First-principles data

compound & space group & theory & remark & result \\
\hline
L12 NbZn$_{3}$ & Pm$\bar{3}$m, cubic & r²SCAN & - & N(E) within ~0.2 eV of E$_{F}$ 0.330 states/eV per atom; average band velocity magnitude at E$_{F}$ 5.687 10⁵ m/s \\
In$_{5}$AlAs$_{6}$ & P$\bar{4}$m2, tetragonal & r²SCAN & - & electron band mass 0.03 m_0 \\
brannerite-type copper metavanadate & C2/m, monoclinic & GGA-PBEsol & doubtful: the cells may differ in a second way, such as a distortion that only some of them made, so their differences needn't come from the stated change & mean atomic volume 10.8 Å3/atom \\
LiIrS$_{2}$ & R$\bar{3}$m, rhombohedral & SCAN & doubtful: it includes the strain energy of another functional's geometry & formation enthalpy -0.86 eV per atom \\